DFT results

Within r2SCAN+rVV10, the etch step (*Ge)GeH3 + H2O(g) → *GeH + GeH3(OH)(g) (H2O breaking the last Ge-Ge back bond) on slab of Ge(111) whose top-layer atoms are each capped with one H (1.25 nm² surface cell) (remark: so low a frequency is only rough) is found to have a lower bound on the transition state's imaginary frequency of 139 cm-1.
Within r2SCAN+rVV10, the etch step (*Ge)2(*GeH)SiF + HF(g) + H2O(g) → (*Ge)(*GeH)SiF2 + *GeH + H2O(g) (HF breaking the Si-Ge back bond, with H2O as the proton's relay) on H-terminated Si<sub>0.5</sub>Ge<sub>0.5</sub>(100)-(2×1) with one H per dimer atom (central Si with r(Si–F) = 1.61 Å and r(Si–Ge) = 2.38, 2.39, 2.45 Å before reaction, scissile bond 2.39 Å, A<sub>cell</sub> = 1.22 nm²) (remark: one random arrangement of the alloy; the saddle covers only a later part of the step; so low a frequency is only rough) is found to have a lower bound on the transition state's imaginary frequency of 82 cm-1.
Within r2SCAN+rVV10, the reaction O-Al(iBu)2* + H2O → O-Al(iBu)(OH)* + isobutane (co-reactant's ligand exchange; following O-H* + Al(iBu)3 → O-Al(iBu)2* + isobutane; the grafted Al is bonded to one O and one OH of the surface) on OH-terminated α-cristobalite SiO<sub>2</sub>(101) with 4.9 OH nm⁻² as single silanols (1.63 nm² supercell) is found to have a lower bound on the transition state's imaginary frequency of 1110 cm-1.
The etch step (*Si)GeH2(OH) + HF(g) + H2O(g) → *SiH + GeH2F(OH)(g) + H2O(g) (HF breaking the last Ge-Si back bond, with H2O as the proton's relay) on slab of Si(111) whose top-layer atoms are each capped with one H (1.15 nm² surface cell) was studied in r2SCAN+rVV10 (remark: the reference surface relaxed to a lower form; the saddle covers only part of the step), where its lower bound on the transition state's imaginary frequency equals 231 cm-1.